Calculated properties

infinite-layer SrCuO2 | DFT-r2SCAN | E_f: -2.0 eV per atom
Pb6Ge3Si5 [R3m] | DFT-PBEsol | E_f: 0.4 eV per atom
ordered Sn0.125Ge0.125Si0.75 [C2], C2 ordering | DFT-r2SCAN | E_f: 0.1 eV per atom
Fe4Pd3Pt2 intermetallic [Imm2] | MACE-MPA-0 (machine-learned potential) | E_f: -0.1 eV per atom
ordered In0.4Ga0.6P [Cm] | DFT-r2SCAN | E_f: -0.4 eV per atom
Ca3ZnTaNbO9 [P3m1] | DFT-HSE06 | E_f: -2.8 eV per atom
CrCu3 intermetallic [Pmmn] | PET-OMat-S (machine-learned potential) (remark: not the ground state) | E_f: 0.2 eV per atom
V4N [Pm-3m] | DFT-r2SCAN | E_f: -0.5 eV per atom
C12H12Cl4N2Pt [P-1] | r2SCAN+rVV10 (remark: doubtful: it includes the strain energy of another functional's geometry) | E_f: -0.2 eV per atom
hafnium zirconium nitride HfZr2N [Cmc2_1] | PET-OMat-S (machine-learned potential) | E_f: -1.0 eV per atom
ordered Ge0.875Sn0.125 [P-43m] | DFT-r2SCAN | E_f: 0.0 eV per atom
ScGe3O6H3 [R3m] | DFT (LDA) (remark: doubtful: it includes the strain energy of another functional's geometry) | E_f: -1.6 eV per atom
calcium copper arsenide CaCu5As4 [P-3m1] | BLYP | E_f: -0.1 eV per atom
MgMn2GeO6 [R3] | OFR2 (remark: doubtful: it includes the strain energy of another functional's geometry) | E_f: -2.0 eV per atom
Sc2AuS [Cmcm] | DFT-PBEsol | E_f: -1.4 eV per atom
CoFe6Ni7 intermetallic [P4/mmm] | BEEF-vdW (remark: doubtful: it includes the strain energy of another functional's geometry) | E_f: 0.0 eV per atom